Calculated properties

Calculations on Mn2(SO4)3 (R-3) with r²SCAN+U yield a Bader partial charge averaged over Mn sites of 1.90 e, a Bader partial charge averaged over S sites of 4.10 e and a Bader partial charge averaged over O sites of -1.34 e.
Calculations on hexagonal Nb2Mn3Fe (P6_3/mmc) with r2SCAN meta-GGA yield a Bader partial charge averaged over Nb sites of 0.76 e, a Bader partial charge averaged over Mn sites of -0.31 e and a Bader partial charge averaged over Fe sites of -0.60 e.
With r2SCAN meta-GGA, we obtain for rhombohedral Ti3Rh4In (R-3m) a Bader partial charge averaged over Ti sites of 1.51 e, a Bader partial charge averaged over Rh sites of -1.20 e and a Bader partial charge averaged over In sites of 0.27 e.
With r2SCAN meta-GGA, we obtain for Ni2ZnIn (Fm-3m) a Bader partial charge averaged over Ni sites of -0.31 e, a Bader partial charge averaged over Zn sites of 0.22 e and a Bader partial charge averaged over In sites of 0.39 e.